First-principles data

Formula, System, Method, Remark, Result
"TiO2(101) (anatase, clean surface)", "surface Ti atom (bonded to 5 O, and to Cl of the adsorbate; 0.8 Å below the adsorbate-free surface's top heavy atom) beside intact adsorbed Cl2, coverage = 0.86/nm2", PBEsol ΔSCF on r²SCAN+rVV10 geometries, "its lab check passed, but had no case like this; less sure for a transition metal in a compound", Ti 2p3/2 relative binding energy (substrate line set to zero) -0.10 eV
clean AlN(10-10) surface, "Ti atom (in C6H18N3Ti; bonded to 3 N, and to 2 N of the surface) of the adsorbed product of the step Ti(NMe2)4 → Ti(NMe2)3* + NMe2*, coverage = 1.08/nm2", HSE06 ΔSCF on r²SCAN+rVV10 geometries, "not checked against measurements; the product may have lower forms; less sure, as electrons probably drifted into a level that the hole pulls down; less sure for a transition metal in a compound", core-level Ti 2p3/2 binding-energy shift (relative to Ti bonded to 4 N in gaseous Ti(NMe2)4) 0.89 eV
clean TiN(100) surface, "surface Ti atom (bonded to 5 N and H, and to Si of the adsorbate; 0.1 Å below the adsorbate-free surface's top heavy atom) beside the adsorbed product of the step Si2H6 → SiH3* + SiH3*, coverage = 0.86/nm2", RPBE ΔSCF on r²SCAN+rVV10 geometries, "its lab check passed, but had no case like this; the product may have lower forms", Ti 2p3/2 relative binding energy (substrate line set to zero) 0.08 eV
clean W(110), "Ti atom (in ClTi; bonded to Cl, and to 4 W of the surface) of the adsorbed product of the step TiCl2* → TiCl* + Cl* (earlier: TiCl4 dissociates at its bond to Cl, then the fragment gives Cl to the face), coverage = 0.88/nm2", r²SCAN ΔSCF on r²SCAN+rVV10 geometries, not checked against measurements; the product may have lower forms; less sure for a transition metal in a compound, "Ti 2p3/2 BE shift from Ti with 4 bonded Cl neighbors in TiCl4 vapor (WF of the adsorbate-free surface added) -6.17 eV; titanium 2p3/2 chemical shift (initial-state part, relative to titanium bonded to 4 Cl in TiCl4 vapour, after adding the work function of the surface without adsorbates) -2.47 eV; final-state (FS) term of the Ti 2p3/2 CLS (ref. Ti bound to 4 Cl in TiCl4 gas, adsorbate-free surface WF added) -3.70 eV"
bare monoclinic-phase ZrO2 (-111) substrate, "Ti atom (bonded to 4 Cl, and to O of the surface) of intact adsorbed TiCl4, coverage = 0.75/nm2", PBEsol ΔSCF on r²SCAN+rVV10 geometries, "not checked against measurements; less sure, as electrons probably drifted into a level that the hole pulls down; less sure for a transition metal in a compound", shift in Ti 2p3/2 core ionisation energy relative to titanium attached to 4 Cl in TiCl4 gas -1.75 eV
"hydroxylated hexagonal La2O3(0001), with 10.0 OH per nm²", "Ti atom (in C4H13N2OTi; bonded to O and 2 N, and to 2 O of the surface) of the adsorbed product of the step O-Ti(NMe2)3* + H2O → O-Ti(NMe2)2(OH)* + HNMe2 (earlier: Ti(NMe2)4 binds at O-H and loses NMe2 as HNMe2), coverage 0.83 per nm²", PBEsol ΔSCF on r²SCAN+rVV10 geometries, "not checked against measurements; one of several forms of this termination; the surface is metastable, as it has a lower form; the product may have lower forms; a little less sure, as it converged slowly; less sure for a transition metal in a compound", core-level Ti 2p3/2 binding-energy shift (relative to Ti bonded to 4 N in gaseous Ti(NMe2)4) -0.73 eV
β-phase Ga2O3 (010) facet with a hydroxyl layer of 5.8 terminally bound and 5.8 bridge-bonded OH per nm², "Ti atom (in C9H21O3Ti; bonded to 3 O, and to 3 O of the surface) of the adsorbed product of the step O-H* + Ti(OiPr)4 → O-Ti(OiPr)3* + iPrOH, coverage = 0.73/nm2", HSE06 ΔSCF on r²SCAN+rVV10 geometries, not checked against measurements; the product may have lower forms; less sure for a transition metal in a compound, core-level Ti 2p3/2 binding-energy shift (relative to Ti bonded to 4 O in gaseous Ti(OiPr)4) 0.78 eV
clean C54-TiSi2(001), "surface Ti atom (bonded to 7 Si, and to N of the adsorbate; 0.1 Å above the adsorbate-free surface's top heavy atom) beside reacted Ti(NEtMe)4 (split into C9H24N3Ti (on Si and Ti) and C3H8N (on Ti)), coverage = 0.64/nm2", RPBE ΔSCF on r²SCAN+rVV10 geometries, "its lab check passed, but had no case like this; the thin slab distorts; the surface is metastable, as it has a lower form; other products may be lower", Ti 2p3/2 relative binding energy (substrate line set to zero) 0.54 eV
amorphous HfO2 surface at a coverage of 6.7 OH per nm², "Ti atom (bonded to 4 O, and to 2 O of the surface) of intact adsorbed Ti(OMe)4, coverage = 0.84/nm2", r²SCAN ΔSCF on r²SCAN+rVV10 geometries, "not checked against measurements; one small patch, and a learned potential made the glass; a bond of the surface opens; less sure, as electrons probably drifted into a level that the hole pulls down; less sure for a transition metal in a compound", core-level Ti 2p3/2 binding-energy shift (relative to Ti bonded to 4 O in gaseous Ti(OMe)4) -0.33 eV; final-state (screening) part of the Ti 2p3/2 shift (relative to Ti bonded to 4 O in gaseous Ti(OMe)4) -1.54 eV
clean Al(111), "Ti atom (in Cl3Ti; bonded to 3 Cl, and to 4 Al of the surface) of the adsorbed product of the step TiCl4 → TiCl3* + Cl*, coverage = 0.91/nm2", PBEsol ΔSCF on r²SCAN+rVV10 geometries, not checked against measurements; the product may have lower forms; less sure for a transition metal in a compound, Ti 2p3/2 BE shift from Ti with 4 bonded Cl neighbors in TiCl4 vapor (WF of the adsorbate-free surface added) -6.17 eV